When Pu2SOBr2 (P-4m2) is calculated with SevenNet-l3i5 (machine-learned potential), the volume is 22.2 Å³ per atom.
When ordered Cd0.75Mg0.25Se (R3m) is calculated with HSE06, the mean electron mass is 0.13 electron masses.
We ran PBEsol on MgIn2CdCl6 (R3) and found that its elastic Debye temperature is 136.0 K.
We ran PBEsol on MnGaGe (P4/nmm) (-2% biaxial strain in the (001) plane) and found that its theoretical band gap is 0.00 eV.
When NiMo4Ti5 (P4/mmm) is calculated with LDA, the density of states within about 0.2 eV of the Fermi level is 1.291 states/eV per atom.
We ran r2SCAN on InAg2SbSe4 (Cmme) and found that its lattice constant a is 8.063 Å, its lattice constant b is 11.38 Å, its lattice constant c is 8.081 Å, its density is 6.882 g/cm³ and its mean distance to the nearest neighbour is 2.786 Å.
We ran LDA on MnScGe (P4/nmm) and found that its volume is 15.5 Å³ per atom.
When FeLu3O6 (Cmc2_1) is calculated with HSE06, the theoretical band gap is 4.09 eV.